Within r²SCAN, the (11-20) surface of HgZnO2 (R-3m, #166) (4.8 Å film) is found to have a surface energy of 0.56 J/m2.

Within r²SCAN, the (110) surface of Sc5Pd4Au (P4/mmm, #123) (9.2 Å film) is found to have a calculated band gap of 0.00 eV.

Within PBEsol, the (10-10) surface of DyAgSi (P-62m, #189) (6.0 Å film) is found to have a mean distance to the nearest neighbour of 2.712 Å, a distance between the film's outermost nuclei of 4.963 Å and a shortest distance between two atoms of 2.615 Å.

Sr4Si3GeF4 (Pm, #6) was studied in r²SCAN, where its energy of formation equals -2.32 eV/atom.

The (010) surface of MgCdZnTe3 (Imm2) (11.2 Å film) was studied in HSE06, where its electron affinity equals 3.36 eV.

The (110) surface of Nb8W2Mo (C2/m) (8.5 Å film) was studied in PBEsol, where its surface energy equals 2.90 J/m2.

Ca3La6B2CSn3 (C2/m, #12) was studied in r²SCAN, where its density of states within about 0.4 eV of the Fermi level equals 0.448 states/eV per atom and its energy of mixing from CaLa2CSn and CaLa2BSn in the P4/mmm structure equals 4.199 meV/atom.

Within PBEsol, Pb4SSe2Te (C2/m, #12) is found to have a bulk modulus of 52 GPa.

Within HISS, a neutral O interstitial in HfNb2B4 (Immm) (35-atom cell) is found to have a density of states within about 0.4 eV of the Fermi level of 0.146 states/eV per atom.

YAuCuIn (F-43m, #216) was studied in HSE06, where its calculated band gap equals 0.00 eV.

WMoS2Te2 (Pm, #6) was studied in PET-OMAD-S (machine-learned potential) (remark: doubtful: it includes the strain energy of another functional's geometry), where its energy of formation equals -0.51 eV/atom.

Within HSE06, substitutional germanium on the bismuth site in Cu4BiP10 (R3m, #160) (1 in 4) is found to have a substitution energy of -0.38 eV.

The (10-10) surface of Sc2S (P6_3/mmc, #194) (11.9 Å film) was studied in HSE06 (remark: doubtful: it includes the strain energy of another functional's geometry), where its surface energy equals 1.27 J/m2.

A (001)-oriented slab of Cu2Al (about 11 Å thick, with Ag for the outermost Al) was studied in HSE06, where its work function equals 4.08 eV.

Within r²SCAN, Be substituting for Al in Ga3AlP2As2 (P-4m2) (1 in 4) is found to have a calculated widest gap near the Fermi level of 1.668 eV and a calculated gap between filled and empty levels of 0.000 eV.

Within LDA, substitutional manganese on the iron site in KFeSe2 (C2/c, #15) (1 in 8) is found to have a net spin moment of the cell of 0.920 μB and a largest spin moment on one atom of 3.377 μB.

Within r²SCAN, the (110) surface of TiMoN (I4_1md, #109) (5.9 Å film) is found to have a mean distance to the nearest neighbour of 1.976 Å, a distance between the film's outermost nuclei of 4.521 Å and a shortest distance between two atoms of 1.867 Å.

Within HSE06, P substituting for Se (next to 2 Ca and 4 La) in CaLa3Se4 (Cmmm) (1 in 16) (remark: doubtful: it includes the strain energy of another functional's geometry) is found to have a substitution energy of 0.54 eV.

Within sX-LDA, the (010) surface of Sc2In2GaN5 (Immm, #71) (6.8 Å film) is found to have an electron affinity of 3.41 eV.

Within r²SCAN, Pt3In4 (R-3m, #166) is found to have a lattice constant a of 4.214 Å and a lattice constant c of 28.79 Å.

Within r²SCAN, Y2ZnSn (P21/m) is found to have an energy of formation of -0.66 eV/atom.

Within DD-r2SCANH, substitutional gallium on the aluminum site in ZnInAlTe4 (I-4, #82) (1 in 5) is found to have a calculated widest gap near the Fermi level of 2.180 eV and a calculated gap between filled and empty levels of 2.180 eV.

Within HSE06, the (10-11) surface of RaSb2O6 (P-31m, #162) (11.0 Å film) is found to have an ionization energy of 7.78 eV.

Within OFR2, a neutral Zr vacancy in ZrTiFe2 (P4/mmm) (32-atom cell, from the pure elements) (remark: doubtful: it includes the strain energy of another functional's geometry) is found to have a defect formation energy of 3.07 eV.

The (10-11) surface of α-B (R-3m) (12.0 Å film) was studied in HSE06, where its calculated band gap equals 0.00 eV. Experimentally, bulk B (phase not stated) has a band gap of 1.55 eV (298 K).

Within MS1, substitutional cadmium on the vanadium site (site 1 of 2) in MnV2ZrO6 (R3, #146) (1 in 8) is found to have a net spin moment of the cell of 7 μB and a largest spin moment on one atom of 4.496 μB.

Within r²SCAN, substitutional iridium on the cobalt site (site 1 of 7) in Rh5Co7 (P3m1, #156) (14.3% Ir) is found to have a density of states within about 0.4 eV of the Fermi level of 0.988 states/eV per atom, a spin polarisation near the Fermi level of -25.13 %, a net spin moment of the cell of 14.21 μB and a largest spin moment on one atom of 2.170 μB.

Within N12, substitutional silicon on the oxygen site (site 1 of 2) in SrNi4O8 (R-3m, #166) (1 in 16) is found to have a density of states within about 0.4 eV of the Fermi level of 0.663 states/eV per atom, a spin polarisation near the Fermi level of -4.54 %, a net spin moment of the cell of 2.762 μB and a largest spin moment on one atom of 0.886 μB.

Within r²SCAN, substitutional zinc on the indium site in SrInP (P3m1, #156) (1 in 9) is found to have a lattice constant a of 4.181 Å, a lattice constant c of 5.540 Å, a mean distance from the doped site to its 3 nearest neighbours of 2.515 Å and a change in volume per atom of -2.552 %.

Mo substituting for Si in β-Y2Si2O7 (C2/m) (1 in 6) was studied in OFR2 (remark: doubtful: it includes the strain energy of another functional's geometry), where its substitution energy equals 4.32 eV.

The (100) surface of In3Al2P5 (C2, #5) (9.0 Å film) was studied in MACE-MPA-0+D3(BJ) (machine-learned potential), where its surface energy equals 1.49 J/m2.

A neutral Se vacancy in YScCSe (P63mc) (32-atom cell) was studied in HSE12, where its density of states within about 0.4 eV of the Fermi level equals 0.167 states/eV per atom.